Calculated properties

[HSE06 ΔSCF on r²SCAN geometries] amorphous Ga-Zn-O with Ga:Zn = 2:1, Ga atom (neighbours O at 1.86, 1.87, 1.90 and 1.91 Å; nearest metal Ga at 2.87 Å; 2.28 Å from the defect) at an O vacancy (charge +2; the missing O was bonded to 2 Ga and 1 Zn; nearest metals Ga at 2.0 Å, Ga at 2.3 Å, Zn at 2.5 Å, Ga at 3.1 Å and Ga at 3.4 Å) (remark: not checked against measurements; a learned potential made the glass; includes a lasting rearrangement of the glass; without the cell's charged background, about 0.2 eV higher per unit of positive charge): core-level Ga 2p binding-energy shift (relative to its element's mean in the defect-free film) = 0.94 eV
[LAK ΔSCF on r²SCAN geometries] amorphous Ga2O3, Ga atom (with a share of the trapped electrons; neighbours O at 1.93, 1.94 and 2.18 Å; nearest metal Ga at 2.45 Å; 2.33 Å from the defect) at an O vacancy (charge 0; the missing O was bonded to 3 Ga; nearest metals Ga at 2.1 Å, Ga at 2.1 Å, Ga at 2.3 Å, Ga at 3.0 Å and Ga at 3.2 Å) (remark: not checked against measurements; a learned potential made the glass): core-level Ga 2p binding-energy shift (relative to its element's mean in the defect-free film) = 0.03 eV
[PBEsol ΔSCF on HSE06 geometries] a-Al2O3 on a-InGaZnO4, Ga atom (bonded to 5 O at 1.85 to 2.03 Å; 3.6 Å from the defect's centre; 2.3 Å into the amorphous InGaZnO4 from the interface) at Sn on Ga's site with added H (charge +2; 1.1 Å into the amorphous InGaZnO4 from the interface) in a stack (remark: atoms' shifts narrowly missed their lab check; one small model of the interface; includes a wider rearrangement of the stack): core-level Ga 2p binding-energy shift (relative to the same atom without the defect) = 0.50 eV, initial-state part of the Ga 2p shift (relative to the same atom without the defect) = 0.52 eV, final-state (screening) part of the Ga 2p shift (relative to the same atom without the defect) = -0.02 eV
[r²SCAN ΔSCF] bixbyite In2O3 (Ia-3), gallium-hafnium pair (Ga_In–Hf_In), charge +1, on the In site with 6 O at 2.18 Å and the In site with 6 O at 2.13 to 2.23 Å, atom: Ga with 6 O at 2.03 to 2.13 Å, part of the defect (remark: such values missed their lab check, which had only other elements): core-level Ga 2p binding-energy shift (relative to Ga on In's site at charge 0) = 0.34 eV, initial-state part of the Ga 2p shift (relative to Ga on In's site at charge 0) = 0.34 eV, final-state (screening) part of the Ga 2p shift (relative to Ga on In's site at charge 0) = 0.00 eV
[PBEsol ΔSCF on HSE06 geometries] amorphous HfO2 on amorphous InGaZnO4, Ga atom (bonded to 3 O at 1.83 to 1.94 Å and 1 In at 2.64 Å; 2.3 Å from the defect's centre; 6.8 Å into the amorphous InGaZnO4 from the other interface) at an O vacancy with added 2 H (charge +2; 5.1 Å into the amorphous InGaZnO4 from the interface) in a stack (remark: atoms' shifts narrowly missed their lab check; one small model of the interface; includes a wider rearrangement of the stack; the passivant doesn't stay bonded at the defect): core-level Ga 2p binding-energy shift (relative to the mean line inside the amorphous InGaZnO4 without the defect) = 0.20 eV, initial-state part of the Ga 2p shift (relative to the mean line inside the amorphous InGaZnO4 without the defect) = 0.78 eV, final-state (screening) part of the Ga 2p shift (relative to the mean line inside the amorphous InGaZnO4 without the defect) = -0.58 eV
[r²SCAN ΔSCF] amorphous Ga-Zn-O with Ga:Zn = 1:2, Ga atom (neighbours O at 1.83, 1.83, 1.85 and 1.89 Å; nearest metal Zn at 3.02 Å), non-defective cell, melt-quench realization 5 (remark: not checked against measurements; a learned potential made the glass): core-level Ga 2p binding-energy shift (relative to its element's mean in the defect-free film) = -0.33 eV
[r²SCAN ΔSCF on HSE06 geometries] SiO2/GaN system (polar GaN orientations), Ga atom (bonded to 2 O at 1.83 to 2.06 Å and 2 N at 1.90 Å; 2.0 Å from the defect's centre; 0.8 Å into the GaN from the interface at the Ga face (0001) of GaN) at an N vacancy (charge +3; 1.3 Å into the GaN from the interface at the Ga face (0001) of GaN) in a stack (remark: atoms' shifts narrowly missed their lab check; one small model of the interface; includes a wider rearrangement of the stack; atoms move off their sites; not converged with the cell's size): core-level Ga 2p binding-energy shift (relative to the mean line inside the GaN without the defect) = 1.89 eV
[r²SCAN ΔSCF] cubic AsGa, silicon-zinc pair (Si_As–Zn_Ga), charge 0, atom: Ga with 1 Si at 2.38 Å and 3 As at 2.46 to 2.50 Å, 2.4 Å from the defect (remark: such values missed their lab check, which had only other elements; one k-point can split like atoms by about 0.3 eV; less sure, as charge may have moved towards the hole): core-level Ga 2p binding-energy shift (relative to the perfect crystal) = -0.42 eV, final-state (screening) part of the Ga 2p shift (relative to the perfect crystal) = -0.11 eV
[r²SCAN ΔSCF] amorphous indium gallium zinc oxide with an atomic ratio of In:Ga:Zn = 1:4:1, Ga atom (neighbours O at 1.87, 1.93, 2.00, 2.00 and 2.02 Å; nearest metal Ga at 2.77 Å; 2.17 Å from the defect) at an O vacancy (charge +2; the missing O was bonded to 1 In and 2 Ga; nearest metals In at 1.8 Å, Ga at 2.2 Å, Ga at 2.5 Å, In at 3.2 Å and Ga at 3.5 Å) (remark: not checked against measurements; a learned potential made the glass; includes a lasting rearrangement of the glass; without the cell's charged background, about 0.2 eV higher per unit of positive charge): core-level Ga 2p binding-energy shift (relative to its element's mean in the defect-free film) = 0.29 eV
[HSE06 ΔSCF on r²SCAN geometries] amorphous In-Ga oxide (In:Ga = 1:2), Ga atom (neighbours O at 1.85, 1.90, 2.04, 2.30 and 2.32 Å; H at 1.62 Å; nearest metal In at 2.96 Å; 1.62 Å from the defect) at interstitial H (charge -1; as H on metal; nearest metals Ga at 1.6 Å, In at 2.1 Å, Ga at 2.8 Å, Ga at 2.8 Å and Ga at 2.8 Å) (remark: not checked against measurements; a learned potential made the glass; usually not the lowest form at this charge; without the cell's charged background, about 0.2 eV higher per unit of positive charge): core-level Ga 2p binding-energy shift (relative to its element's mean in the defect-free film) = -0.22 eV
[r²SCAN ΔSCF] amorphous In-Ga-O with In:Ga = 1:5, Ga atom (neighbours O at 1.88, 1.88, 1.89 and 1.90 Å; nearest metal Ga at 2.97 Å; 3.92 Å from the defect) at an O vacancy (charge +2; the missing O was bonded to 3 Ga; nearest metals Ga at 1.9 Å, Ga at 1.9 Å, Ga at 2.0 Å, Ga at 3.5 Å and Ga at 3.6 Å) (remark: not checked against measurements; a learned potential made the glass; without the cell's charged background, about 0.2 eV higher per unit of positive charge): core-level Ga 2p binding-energy shift (relative to its element's mean in the defect-free film) = 0.62 eV
[LAK ΔSCF on r²SCAN geometries] amorphous Ga-Zn oxide (Ga:Zn = 5:1), Ga atom (with a share of the trapped electrons; neighbours O at 1.86, 1.90 and 1.94 Å; nearest metal Ga at 2.46 Å; 1.56 Å from the defect) at an O vacancy (charge 0; the missing O was bonded to 3 Ga and 1 Zn; nearest metals Ga at 1.6 Å, Ga at 1.8 Å, Ga at 2.1 Å, Zn at 2.7 Å and Ga at 3.5 Å) (remark: not checked against measurements; a learned potential made the glass): core-level Ga 2p binding-energy shift (relative to its element's mean in the defect-free film) = -0.44 eV
[r²SCAN ΔSCF] zinc-blende GaP (F-43m), O on P's site next to interstitial H, charge 0, atom: Ga with 1 O at 1.99 Å and 3 P at 2.34 to 2.40 Å, 2.0 Å from the defect (remark: such values missed their lab check, which had only other elements; one k-point can split like atoms by about 0.3 eV): core-level Ga 2p binding-energy shift (relative to the perfect crystal) = 0.38 eV, initial-state part of the Ga 2p shift (relative to the perfect crystal) = 0.17 eV, final-state (screening) part of the Ga 2p shift (relative to the perfect crystal) = 0.21 eV
[HSE06 ΔSCF on r²SCAN geometries] amorphous indium gallium zinc oxide with an atomic ratio of In:Ga:Zn = 2:3:1, Ga atom (neighbours O at 1.83, 1.84 and 1.85 Å; H at 1.62 Å; nearest metal Ga at 3.19 Å; 1.62 Å from the defect) at an O vacancy holding one H (charge +1; as H on metal; the missing O was bonded to 2 In and 2 Ga; nearest metals Ga at 1.9 Å, In at 2.3 Å, Ga at 2.5 Å, In at 2.8 Å and Ga at 3.6 Å) (remark: not checked against measurements; a learned potential made the glass; without the cell's charged background, about 0.2 eV higher per unit of positive charge): core-level Ga 2p binding-energy shift (relative to its element's mean in the defect-free film) = -0.23 eV
[PBEsol ΔSCF on HSE06 geometries] commensurately strained Al0.25Ga0.75N on (0001) GaN, Ga atom (bonded to 3 N at 1.95 to 2.00 Å; 1.9 Å from the defect's centre; 4.1 Å into the GaN from the interface at the N face (000-1) of GaN) at an N vacancy (charge 0; spin moment 1 μB; 3.6 Å into the GaN from the interface at the N face (000-1) of GaN) in a stack (remark: atoms' shifts narrowly missed their lab check; one small model of the interface; the alloy is an ordered stand-in; the mean of any spin-split line; includes a move of the unpaired electrons, which photoemission may not show): core-level Ga 2p binding-energy shift (relative to the same atom without the defect) = -0.21 eV
[PBEsol ΔSCF on HSE06 geometries] Al2SiO5/GaN(0001), Ga atom (bonded to 1 O at 1.89 Å and 3 N at 1.93 to 1.95 Å; bonded to the added O; 0.9 Å into the GaN from the interface at the Ga face (0001) of GaN) at a Ga dangling bond (backed by three N) with added OH (charge 0; 0.2 Å into the amorphous Al2SiO5 from the interface at the Ga face (0001) of GaN) in a stack (remark: atoms' shifts narrowly missed their lab check; one small model of the interface): core-level Ga 2p binding-energy shift (relative to the mean line inside the GaN without the defect) = 0.42 eV, initial-state part of the Ga 2p shift (relative to the mean line inside the GaN without the defect) = 0.13 eV, final-state (screening) part of the Ga 2p shift (relative to the mean line inside the GaN without the defect) = 0.29 eV
[LAK ΔSCF on r²SCAN geometries] amorphous In-Ga oxide (In:Ga = 1:1), Ga atom (with a share of the trapped electrons; neighbours O at 1.85 and 1.88 Å; H at 1.60 Å; nearest metal In at 2.57 Å; 1.27 Å from the defect) at an O vacancy with one H 2.4 Å away (charge -1; as H on metal; the missing O was bonded to 1 In and 2 Ga; the metals nearest to the vacant site are Ga at 1.3 Å, In at 1.9 Å, Ga at 2.2 Å, Ga at 3.6 Å and In at 3.6 Å) (remark: not checked against measurements; a learned potential made the glass; metals trap two of the electrons, and in HSE06 such forms are almost never as stable as charge +1; without the cell's charged background, about 0.2 eV higher per unit of positive charge): core-level Ga 2p binding-energy shift (relative to its element's mean in the defect-free film) = -0.78 eV
[LAK ΔSCF on r²SCAN geometries] amorphous In-Ga-O with In:Ga = 2:1, Ga atom (neighbours O at 1.85, 1.87, 2.03 and 2.08 Å; H at 1.80 Å; nearest metal In at 3.20 Å; 1.8 Å from the defect) at an O vacancy holding one H (charge -1; as H on metal; the missing O was bonded to 2 In and 1 Ga; nearest metals Ga at 1.9 Å, In at 2.2 Å, In at 2.3 Å, In at 3.0 Å and In at 3.6 Å) (remark: not checked against measurements; a learned potential made the glass; it may ionize in a larger cell; metals trap two of the electrons, and in HSE06 such forms are almost never as stable as charge +1; includes a lasting rearrangement of the glass; without the cell's charged background, about 0.2 eV higher per unit of positive charge): core-level Ga 2p binding-energy shift (relative to its element's mean in the defect-free film) = 0.50 eV
[HSE06 ΔSCF on r²SCAN geometries] amorphous Ga-Zn-O with Ga:Zn = 1:1, Ga atom (with a share of the trapped electrons; neighbours O at 1.87, 1.88 and 1.98 Å; nearest metal Ga at 2.54 Å; 2.83 Å from the defect) at interstitial H (charge -1; as a hydroxyl; nearest metals Ga at 2.4 Å, Ga at 2.6 Å, Zn at 2.7 Å, Ga at 2.8 Å and Ga at 2.8 Å) (remark: not checked against measurements; a learned potential made the glass; metals trap two of the electrons; without the cell's charged background, about 0.2 eV higher per unit of positive charge): core-level Ga 2p binding-energy shift (relative to its element's mean in the defect-free film) = -0.61 eV
[r²SCAN ΔSCF] amorphous indium gallium zinc oxide with an atomic ratio of In:Ga:Zn = 2:1:1, Ga atom (with a share of the trapped electrons; neighbours O at 1.84, 1.96 and 2.04 Å; nearest metal In at 2.66 Å; 1.62 Å from the defect) at an O vacancy with one H 3.4 Å away (charge -1; as H on metal; the missing O was bonded to 3 In and 1 Zn; the metals nearest to the vacant site are Ga at 1.6 Å, In at 1.7 Å, In at 2.4 Å, Zn at 3.0 Å and In at 3.6 Å) (remark: not checked against measurements; a learned potential made the glass; metals trap two of the electrons, and in HSE06 such forms are almost never as stable as charge +1; without the cell's charged background, about 0.2 eV higher per unit of positive charge): core-level Ga 2p binding-energy shift (relative to its element's mean in the defect-free film) = -0.31 eV
[HSE06 ΔSCF on r²SCAN geometries] amorphous Ga-Zn oxide (Ga:Zn = 1:5), Ga atom (neighbours O at 1.81, 1.84 and 1.85 Å; H at 1.61 Å; nearest metal Zn at 2.95 Å; 1.61 Å from the defect) at an O vacancy holding one H (charge +1; as H on metal; the missing O was bonded to 1 Ga and 3 Zn; nearest metals Zn at 1.9 Å, Ga at 2.0 Å, Zn at 2.0 Å, Zn at 2.4 Å and Zn at 3.1 Å) (remark: not checked against measurements; a learned potential made the glass; without the cell's charged background, about 0.2 eV higher per unit of positive charge): core-level Ga 2p binding-energy shift (relative to its element's mean in the defect-free film) = -0.54 eV
[PBEsol ΔSCF on HSE06 geometries] Al2O3 on As-terminated In0.5Ga0.5As(001), Ga atom (bonded to 1 O at 1.81 Å and 3 As at 2.55 to 2.65 Å; bonded to the added O; 2.0 Å into the In0.5Ga0.5As from the interface) at an As dangling bond (backed by one Al, one Ga and one In) with O in place of the As (charge 0; 0.7 Å into the In0.5Ga0.5As from the interface) in a stack (remark: atoms' shifts narrowly missed their lab check; one small model of the interface; the alloy is an ordered stand-in): core-level Ga 2p binding-energy shift (relative to the same atom without the defect) = -0.08 eV, initial-state part of the Ga 2p shift (relative to the same atom without the defect) = -0.37 eV, final-state (screening) part of the Ga 2p shift (relative to the same atom without the defect) = 0.29 eV
[LAK ΔSCF on r²SCAN geometries] amorphous In-Ga-Zn oxide (In:Ga:Zn = 1:1:4), Ga atom (with a share of the trapped electrons; neighbours O at 1.93, 2.01, 2.01 and 2.08 Å; nearest metal Ga at 2.65 Å; 1.6 Å from the defect) at an O vacancy (charge 0; the missing O was bonded to 2 Ga and 2 Zn; nearest metals Ga at 1.5 Å, Ga at 1.6 Å, Zn at 2.5 Å, Zn at 2.8 Å and Zn at 3.3 Å) (remark: not checked against measurements; a learned potential made the glass; includes a lasting rearrangement of the glass): core-level Ga 2p binding-energy shift (relative to its element's mean in the defect-free film) = -0.14 eV
[PBEsol ΔSCF on HSE06 geometries] HfO2/GaN(0001), Ga atom (bonded to 3 N at 2.05 to 2.08 Å and 1 Hf at 2.96 Å; 3.8 Å from the defect's centre; 0.6 Å into the GaN from the interface at the Ga face (0001) of GaN) at an O vacancy (charge 0; 2.5 Å into the amorphous HfO2 from the interface at the Ga face (0001) of GaN) in a stack (remark: atoms' shifts narrowly missed their lab check; one small model of the interface; atoms move off their sites): core-level Ga 2p binding-energy shift (relative to the mean line inside the GaN without the defect) = -0.99 eV, initial-state part of the Ga 2p shift (relative to the mean line inside the GaN without the defect) = -0.70 eV, final-state (screening) part of the Ga 2p shift (relative to the mean line inside the GaN without the defect) = -0.29 eV
[LAK ΔSCF on r²SCAN geometries] amorphous indium gallium zinc oxide with an atomic ratio of In:Ga:Zn = 4:1:1, Ga atom (with a share of the trapped electrons; neighbours O at 1.87, 1.88 and 1.96 Å; nearest metal Zn at 2.49 Å; 1.74 Å from the defect) at an O vacancy (charge 0; the missing O was bonded to 2 In, 1 Ga and 1 Zn; nearest metals Zn at 1.7 Å, Ga at 1.7 Å, In at 2.4 Å, In at 2.4 Å and Ga at 3.3 Å) (remark: not checked against measurements; a learned potential made the glass): core-level Ga 2p binding-energy shift (relative to its element's mean in the defect-free film) = -0.62 eV
[LAK ΔSCF on r²SCAN geometries] amorphous In-Ga-Zn oxide (In:Ga:Zn = 1:1:2), Ga atom (neighbours O at 1.84, 1.85 and 1.92 Å; H at 1.55 Å; nearest metal Ga at 2.99 Å; 1.55 Å from the defect) at an O vacancy holding one H (charge -1; as H on metal; the missing O was bonded to 1 In, 1 Ga and 1 Zn; nearest metals Ga at 1.7 Å, In at 2.2 Å, Zn at 2.4 Å, Zn at 3.1 Å and Zn at 3.2 Å) (remark: not checked against measurements; a learned potential made the glass; it may ionize in a larger cell; metals trap two of the electrons, and in HSE06 such forms are almost never as stable as charge +1; without the cell's charged background, about 0.2 eV higher per unit of positive charge): core-level Ga 2p binding-energy shift (relative to its element's mean in the defect-free film) = -0.17 eV
[r²SCAN ΔSCF on HSE06 geometries] a-SiO2 on a-InGaZnO4, Ga atom (bonded to 4 O at 1.81 to 2.00 Å; 2.6 Å from the defect's centre; 4.6 Å into the amorphous InGaZnO4 from the interface) at a Ga vacancy with added 2 H (charge +1; 2.1 Å into the amorphous InGaZnO4 from the interface) in a stack (remark: atoms' shifts narrowly missed their lab check; one small model of the interface; includes a wider rearrangement of the stack; an unsure alignment; atoms move off their sites): core-level Ga 2p binding-energy shift (relative to the same atom without the defect) = 0.90 eV
[HSE06 ΔSCF on r²SCAN geometries] amorphous In-Ga-Zn oxide (In:Ga:Zn = 1:2:1), Ga atom (with a share of the trapped electrons; neighbours O at 1.88, 1.89 and 1.93 Å; nearest metal Zn at 2.51 Å; 1.76 Å from the defect) at an O vacancy (charge 0; the missing O was bonded to 2 In and 1 Ga; nearest metals Zn at 1.5 Å, Ga at 1.8 Å, In at 2.2 Å, In at 2.4 Å and In at 3.7 Å) (remark: not checked against measurements; a learned potential made the glass): core-level Ga 2p binding-energy shift (relative to its element's mean in the defect-free film) = -0.25 eV
[r²SCAN ΔSCF] amorphous indium gallium zinc oxide with an atomic ratio of In:Ga:Zn = 3:2:1, Ga atom (with a share of the trapped electrons; neighbours O at 1.81, 1.88 and 1.89 Å; nearest metal Zn at 2.70 Å; 3.35 Å from the defect) at interstitial H (charge -1; as a hydroxyl; nearest metals Zn at 2.2 Å, Zn at 2.4 Å, Zn at 2.5 Å, In at 3.0 Å and In at 3.1 Å) (remark: not checked against measurements; a learned potential made the glass; the structure isn't a minimum in HSE06; it may ionize in a larger cell; metals trap two of the electrons, and in HSE06 such forms are almost never as stable as charge +1; without the cell's charged background, about 0.2 eV higher per unit of positive charge): core-level Ga 2p binding-energy shift (relative to its element's mean in the defect-free film) = -0.46 eV
[r²SCAN ΔSCF] monoclinic ZrO2 (P21/c), Ga on Zr's site next to Ga on Zr's site, charge -2, atom: Ga with 5 O at 1.92 to 2.06 Å, part of the defect (remark: such values missed their lab check, which had only other elements): core-level Ga 2p binding-energy shift (relative to Ga on Zr's site at charge -1) = -0.11 eV, initial-state part of the Ga 2p shift (relative to Ga on Zr's site at charge -1) = -0.11 eV, final-state (screening) part of the Ga 2p shift (relative to Ga on Zr's site at charge -1) = 0.00 eV
[HSE06 ΔSCF] Al2O3/Al0.25Ga0.75N(0001), Ga atom (bonded to 3 N at 1.97 to 2.02 Å; 1.9 Å from the defect's centre; 3.4 Å into the Al0.25Ga0.75N from the interface at the Ga face (0001) of Al0.25Ga0.75N) at an N vacancy (charge 0; spin moment 1 μB; 4.0 Å into the Al0.25Ga0.75N from the interface at the Ga face (0001) of Al0.25Ga0.75N) in a stack (remark: atoms' shifts narrowly missed their lab check; one small model of the interface; the glass has partly ordered; the mean of any spin-split line): core-level Ga 2p binding-energy shift (relative to the mean line inside the Al0.25Ga0.75N without the defect) = -0.27 eV
[r²SCAN ΔSCF] hexagonal GaN, osmium on the gallium site (Os_Ga), charge +1, atom: Ga with 4 N at 1.93 to 1.98 Å, 3.2 Å from the defect (remark: such values missed their lab check, which had only other elements): core-level Ga 2p binding-energy shift (relative to the perfect crystal) = 0.39 eV, initial-state part of the Ga 2p shift (relative to the perfect crystal) = 0.48 eV, final-state (screening) part of the Ga 2p shift (relative to the perfect crystal) = -0.09 eV